With ensemble Monte Carlo (on r²SCAN's valleys corrected by HSE06), we obtain for LiBS2 (space group I-42d) a fall of the electrons' velocity between the field of its maximum and twice that field of 23 %, a maximum drift velocity of electrons of 2.03 10⁷ cm/s, a field at which electrons reach 90% of their maximum velocity of 130 kV/cm, an electron mobility along the field by Monte Carlo of 380 cm²/(V s), a field at the electrons' peak velocity of 180 kV/cm and a mean energy of electrons at 100 kV/cm of 0.092 eV.